Formula & Space group & Method & Result \\
\hline
monoclinic CsFeTiSe$_{3}$ & P2$_{1}$/m & r2SCAN+rVV10 & Cs 5p electron count per atom (filled states) 6.0; centroid of the occupied Cs 5p PDOS (E$_{F}$ = 0) -9.54 eV; Fe 3d electron count per atom (filled states) 6.5; centroid of the occupied Fe 3d PDOS (E$_{F}$ = 0) -3.28 eV; Ti 3d electron count per atom (filled states) 2.7; centroid of the occupied Ti 3d PDOS (E$_{F}$ = 0) -2.70 eV \\
Rh2WIn & P4/mmm & DFT (r2SCAN) & Rh 4d electron count per atom (filled states) 8.3; centroid of the occupied Rh 4d PDOS (E$_{F}$ = 0) -3.05 eV; W 5d electron count per atom (filled states) 4.7; centroid of the occupied W 5d PDOS (E$_{F}$ = 0) -3.10 eV; In 5s electron count per atom (filled states) 1.0; centroid of the occupied In 5s PDOS (E$_{F}$ = 0) -7.00 eV \\
orthorhombic Rb$_{2}$AgNbTe$_{4}$ & Fddd & r2SCAN+rVV10 & Te 5s electron count per atom (filled states) 1.8; mean energy of the filled tellurium 5s states measured from the valence band edge -10.37 eV; Te 5p electron count per atom (filled states) 4.6; mean energy of the filled tellurium 5p states measured from the valence band edge -1.80 eV \\
κ-Zr$_{9}$Mo$_{4}$S & - & DFT (r2SCAN) & Zr 4d electron count per atom (filled states) 3.0; centroid of the occupied Zr 4d PDOS (E$_{F}$ = 0) -1.67 eV; Mo 4d electron count per atom (filled states) 5.3; centroid of the occupied Mo 4d PDOS (E$_{F}$ = 0) -2.16 eV; S 3p electron count per atom (filled states) 4.5; centroid of the occupied S 3p PDOS (E$_{F}$ = 0) -6.02 eV \\
trigonal RbK2AmV2O8 & P-3m1 & DFT (r2SCAN) & Rb 4p electron count per atom (filled states) 6.0; mean energy of the filled rubidium 4p states measured from the valence band edge -10.83 eV; K 3p electron count per atom (filled states) 5.9; mean energy of the filled potassium 3p states measured from the valence band edge -13.79 eV; Am 6d electron count per atom (filled states) 1.2; mean energy of the filled americium 6d states measured from the valence band edge -4.66 eV \\
orthorhombic TiCoGe$_{2}$ & Pbam & DFT (r2SCAN) & Ti 3d electron count per atom (filled states) 3.0; centroid of the occupied Ti 3d PDOS (E$_{F}$ = 0) -2.05 eV; Co 3d electron count per atom (filled states) 8.0; centroid of the occupied Co 3d PDOS (E$_{F}$ = 0) -2.07 eV; Ge 4s electron count per atom (filled states) 1.4; centroid of the occupied Ge 4s PDOS (E$_{F}$ = 0) -9.30 eV \\
orthorhombic La$_{4}$FeSn$_{8}$ & Pmm2 & DFT (r2SCAN) & Sn 5s electron count per atom (filled states) 1.4; centroid of the occupied Sn 5s PDOS (E$_{F}$ = 0) -7.07 eV; Sn 5p electron count per atom (filled states) 2.6; centroid of the occupied Sn 5p PDOS (E$_{F}$ = 0) -2.13 eV \\
triclinic Ca$_{2}$MoN$_{3}$ & P$\bar{1}$ & DFT (r2SCAN) & Mo 4d electron count per atom (filled states) 4.2; mean energy of the filled molybdenum 4d states measured from the valence band edge -4.14 eV; N 2p electron count per atom (filled states) 4.3; mean energy of the filled nitrogen 2p states measured from the valence band edge -3.32 eV \\
Ca2HfVO6 & P21/c & r2SCAN+U & Hf 5d electron count per atom (filled states) 1.8; mean energy of the filled hafnium 5d states measured from the valence band edge -4.43 eV; V 3d electron count per atom (filled states) 2.9; mean energy of the filled vanadium 3d states measured from the valence band edge -3.67 eV; O 2p electron count per atom (filled states) 5.1; mean energy of the filled oxygen 2p states measured from the valence band edge -3.44 eV \\
monoclinic ZnSnSi$_{2}$O$_{6}$ & C2/c & DFT (r2SCAN) & Si 3p electron count per atom (filled states) 0.9; mean energy of the filled silicon 3p states measured from the valence band edge -5.99 eV; O 2p electron count per atom (filled states) 5.2; mean energy of the filled oxygen 2p states measured from the valence band edge -4.23 eV \\
hexagonal LaAuSi & P6$_{3}$/mmc & DFT (r2SCAN) & La 5d electron count per atom (filled states) 2.0; centroid of the occupied La 5d PDOS (E$_{F}$ = 0) -2.73 eV; La 4f electron count per atom (filled states) 0.2; centroid of the occupied La 4f PDOS (E$_{F}$ = 0) -1.98 eV; Au 5d electron count per atom (filled states) 9.5; centroid of the occupied Au 5d PDOS (E$_{F}$ = 0) -5.40 eV \\
monoclinic BaCuIrO6 & C2 & DFT (r2SCAN) & O 2p electron count per atom (filled states) 4.9; mean energy of the filled oxygen 2p states measured from the valence band edge -3.14 eV \\
orthorhombic TaAlGe & Fdd2 & DFT (r2SCAN) & Ge 4p electron count per atom (filled states) 2.8; centroid of the occupied Ge 4p PDOS (E$_{F}$ = 0) -3.50 eV \\
triclinic C$_{8}$H$_{2}$O$_{3}$Br$_{2}$ & P$\bar{1}$ & r2SCAN+rVV10 & C 2p electron count per atom (filled states) 2.5; mean energy of the filled carbon 2p states measured from the valence band edge -5.28 eV; H 1s electron count per atom (filled states) 0.7; mean energy of the filled hydrogen 1s states measured from the valence band edge -5.91 eV; O 2p electron count per atom (filled states) 4.5; mean energy of the filled oxygen 2p states measured from the valence band edge -4.04 eV \\
triclinic ZnRe$_{2}$O$_{8}$·4H$_{2}$O & P$\bar{1}$ & r2SCAN+rVV10 & H 1s electron count per atom (filled states) 0.3; mean energy of the filled hydrogen 1s states measured from the valence band edge -6.61 eV \\
Sc4SiPSe2 & P2/m & DFT (r2SCAN) & Sc 3d electron count per atom (filled states) 1.8; centroid of the occupied Sc 3d PDOS (E$_{F}$ = 0) -3.00 eV; Si 3p electron count per atom (filled states) 3.4; centroid of the occupied Si 3p PDOS (E$_{F}$ = 0) -2.09 eV; P 3p electron count per atom (filled states) 4.1; centroid of the occupied P 3p PDOS (E$_{F}$ = 0) -3.37 eV \\